OH-terminated α-cristobalite SiO2(101) bearing 4.9 single Si–OH groups per square nanometer, N atom (in C10H29N4Ta; bonded to H, 2 C and Ta; donating an H bond to O; one of 2 alike) of reacted Ta(NtBu)(NMe2)3 (turned into C10H29N4Ta (with H2 from the slab, on O)), areal coverage of 0.61 per square nanometer
functional: HSE06 ΔSCF on r²SCAN+rVV10 geometries
remark: its lab check passed, but had no case like this; other products may be lower
N 1s binding energy (referenced to the vacuum level of the adsorbate-free surface, calibrated to one measured line): 405.59 eV

β-Si3N4(0001) surface with 6.0 NH2 and 6.0 NH groups per nm², surface N atom (bonded to 2 H and Si, and to Hf of the adsorbate; donating an H bond to N; 0.1 Å above the adsorbate-free surface's top heavy atom; one of 2 alike) beside the adsorbed product of the step N-H* + N-HfCl3* → (N)2HfCl2* + HCl (earlier: HfCl4 binds at N-H and loses Cl as HCl), areal coverage of 0.67 per square nanometer
functional: HSE06 ΔSCF on r²SCAN+rVV10 geometries
remark: its lab check passed, but had no case like this; the product may have lower forms
N 1s binding energy (referenced to the vacuum level of the adsorbate-free surface, calibrated to one measured line): 402.64 eV
nitrogen 1s core-electron binding energy shift (ΔCEBE) from the same level in the substrate: 2.21 eV